First-principles data

According to r2SCAN, Rh₇Cd in Fm3̄m has a Voigt-Reuss-Hill Poisson ratio ν_VRH of 0.284, a v_L (polycrystal) of 5.839 km/s, a polycrystalline shear wave velocity of 3.206 km/s and an elastic Debye temperature θ_D of 437.7 K.

At the PBEsol level, PtNi in Pmmn shows a Voigt-Reuss-Hill Poisson ratio ν_VRH of 0.345, a v_L (polycrystal) of 4.744 km/s, a polycrystalline shear wave velocity of 2.305 km/s and an elastic Debye temperature θ_D of 328.5 K.

According to LDA, RuNi3 in Pm-3m has a Voigt-Reuss-Hill Poisson ratio ν_VRH of 0.318, a v_L (polycrystal) of 6.429 km/s, a polycrystalline shear wave velocity of 3.321 km/s and an elastic Debye temperature θ_D of 500.5 K.

At the PBEsol level, Lu₃PbC in Pm3̄m shows a Voigt-Reuss-Hill Poisson ratio ν_VRH of 0.196, a v_L (polycrystal) of 3.955 km/s, a polycrystalline shear wave velocity of 2.432 km/s and an elastic Debye temperature θ_D of 289.5 K.

At the rev-vdW-DF2 level, TaMo in Fd3̄m shows a Voigt-Reuss-Hill Poisson ratio ν_VRH of 0.360, a v_L (polycrystal) of 4.887 km/s, a polycrystalline shear wave velocity of 2.288 km/s and an elastic Debye temperature θ_D of 299.9 K.

According to PET-OMAD-S (machine-learned potential), Pt₄In₃Ga in I4/mmm has a Voigt-Reuss-Hill Poisson ratio ν_VRH of 0.453, a v_L (polycrystal) of 3.422 km/s, a polycrystalline shear wave velocity of 1.000 km/s and an elastic Debye temperature θ_D of 132.5 K.

At the r2SCAN level, Cu₇Sn in Fm3̄m shows a Voigt-Reuss-Hill Poisson ratio ν_VRH of 0.364, a v_L (polycrystal) of 4.672 km/s, a polycrystalline shear wave velocity of 2.161 km/s and an elastic Debye temperature θ_D of 309.8 K.

At the r2SCAN level, W3Pb in Pm-3n shows a Voigt-Reuss-Hill Poisson ratio ν_VRH of 0.333, a v_L (polycrystal) of 4.508 km/s, a polycrystalline shear wave velocity of 2.257 km/s and an elastic Debye temperature θ_D of 291.3 K.